Calculated properties

Experimentally, ZrS2 (C6, P-3m1) has a band gap of 1.68 eV (indirect). Within HSE12s, ZrS2 (P63mc, #186) is found to have a theoretical electronic band gap of 1.8 eV.
Ag2Sr2SeTeF2 (P4mm, #99) was studied in HSE, where its lattice parameter a equals 4.262 Å, its c lattice constant equals 9.524 Å, its density equals 6.099 g/cc and its mean NN distance equals 2.662 Å.
V2CTe (P63/mmc, #194) was studied in r2SCAN+SOC, where its density of states N(E) averaged over approximately E_F ± 0.2 eV equals 0.883 states/eV per atom.
Au4PtSr (P-6m2, #187) was studied in r²SCAN, where its density of states N(E) averaged over approximately E_F ± 0.2 eV equals 0.266 states/eV per atom.
Ni3CoTi4 (P-1, #2) (P-1 ordered phase, 50% dissimilar pairs) was studied in vdW-DF3-opt2, where its theoretical electronic band gap equals 0.0 eV.
Within HSE03, Zr4TiHfSi4 (P4/m, #83) is found to have a density of states N(E) averaged over approximately E_F ± 0.2 eV of 0.692 states/eV per atom.
Within DFT-LDA, C4F6 (R-3m, #166) is found to have a theoretical lowest direct band-gap energy E_dir of 5.496 eV.
Within TM, Al4IrRh3 (P4/mmm, #123) (under 2.5 GPa) is found to have a theoretical electronic band gap of 0.0 eV.
TaLaSr2O6 (R-3, #148) was studied in AM05, where its theoretical electronic band gap equals 3.7 eV.
Within r2SCAN+D3(BJ), C10F8 (P21/c, #14) is found to have a theoretical electronic band gap of 3.2 eV.
Within vdW-DF2, N2Te3O2 (C2/c, #15) (remark: doubtful) is found to have a density of states N(E) averaged over approximately E_F ± 0.4 eV of 0.181 states/eV per atom.
Within vdW-DF2, ScO2 (P42/mnm, #136) is found to have a density of states N(E) averaged over approximately E_F ± 0.2 eV of 1.396 states/eV per atom and a relative energy E_rel (reference: C2/m structure) of 280.4 meV/atom.